Calculations on Hf$_2$PtAs (P2$_1$/m) with r2SCAN meta-GGA yield a CIELAB lightness L* of 71, a CIELAB a* of 0.00, a b* coordinate in CIELAB colour space of -2 and a C* of 2.
With r2SCAN meta-GGA, we obtain for Ag$_2$Ga$_3$Al$_4$ (C2/m) a principal component of the electric field gradient at the silver site of -2.07 ×10²¹ V/m² and a (V$_{xx}$ − V$_{yy}$)/V$_{zz}$ at the Ag site of 0.63.
With r2SCAN meta-GGA, we obtain for NbRuRhZn (F$\bar{4}$3m) (remark: metallic, and in good metals electrons carry most of the heat) a B/G of 2.35, a speed of sound (longitudinal) of 5.96 km s⁻¹, a transverse acoustic velocity of 3.11 km s⁻¹, an average sound velocity of 3.48 km s⁻¹, a T$_D$ of 424 K and a κ$_L$,min of 1.1 W/(m·K).
Calculations on BaYMnO$_4$ (Pnma) with HSE06 hybrid DFT yield a calculated bandgap of 1.99 eV.
With r2SCAN meta-GGA, we obtain for Pd$_2$In$_2$Al (P$\bar{3}$m1) an average volume per atom of 18.4 Å^3/atom.
With r2SCAN meta-GGA, we obtain for Nb5Cu (P4/mmm) a ⟨q$_{Bader}$⟩(Nb) of 0.18 e and a ⟨q$_{Bader}$⟩(Cu) of -0.89 e.
Calculations on Pd$_7$InSb$_2$P$_2$ (I4/mmm) with r2SCAN meta-GGA yield a ΔE$_f$ of -0.45 eV/atom.
Calculations on Ba$_2$NpHfO$_6$ (C2/m) with r2SCAN meta-GGA yield a hole effective mass along the b axis of 8.7 m_e and an a-axis hole mass m$_h$,a of 8.7 m_e.
With r2SCAN meta-GGA, we obtain for Sr$_4$Zn$_6$F$_{19}$ (I23) a number of 3d electrons per zinc atom in filled states of 10, an occupied Zn 3d band center relative to the Fermi level of -8.89 eV, a number of 2p electrons per fluorine atom in filled states of 5.8 and an occupied F 2p band center relative to the Fermi level of -8.40 eV.
With r2SCAN+rVV10, we obtain for CH$_3$EuO$_7$S (P4$_3$) a principal component of the electric field gradient at the carbon site of 4.43 ×10²¹ V/m², a (V$_{xx}$ − V$_{yy}$)/V$_{zz}$ at the C site of 0.56, a principal component of the electric field gradient at the sulfur site of 1.01 ×10²¹ V/m², a (V$_{xx}$ − V$_{yy}$)/V$_{zz}$ at the S site of 0.32, a S quadrupolar coupling constant C$_Q$ (absolute value) of 1.69 MHz and a highest S NQR frequency of 0.857 MHz.
Calculations on Fe$_2$Ni$_6$Ga (C2/m) with r2SCAN meta-GGA yield a magnetic moment per atom of 1.06 μB per atom.
Calculations on BiAlO$_3$ (C2/c) with r2SCAN meta-GGA yield a conduction-band density-of-states effective mass of 0.34 m_e, an effective DOS N$_c$ (T = 300 K) of 5e+18 cm^-3, a splitting between the lowest and second-lowest conduction bands of 0.96 eV, a m$_h$* of 1.8 m_e, a hole DOS mass m$_{dh}$ of 3.5 m_e and an effective density of states in the valence band at 300 K of 1.7e+20 cm^-3.
Calculations on Cs$_2$LiPa$_2$Se$_6$ (C2/m) with r2SCAN+rVV10 yield a Li quadrupolar coupling constant C$_Q$ (absolute value) of 0.021 MHz and a highest Li NQR frequency of 0.011 MHz.
Calculations on monoclinic MoTe$_2$ with r2SCAN+rVV10 yield a C11 of 151 GPa, a C12 of 39.7 GPa, a C13 of 18.7 GPa, a C22 of 117 GPa, a C23 of 25.0 GPa and a C33 of 29.2 GPa.
With r2SCAN meta-GGA, we obtain for Pb (Fm-3m) a number of 6s electrons per lead atom in filled states of 1.8, an occupied Pb 6s band center relative to the Fermi level of -8.23 eV, a number of 6p electrons per lead atom in filled states of 2.1 and an occupied Pb 6p band center relative to the Fermi level of -2.76 eV.
Calculations on Na$_3$PtRh$_3$O$_8$ (R$\bar{3}$m) with r2SCAN meta-GGA yield a Pt–O nearest-neighbor distance of 2.04 Å, a Rh–O nearest-neighbor distance of 2.06 Å and a Na–O nearest-neighbor distance of 2.38 Å.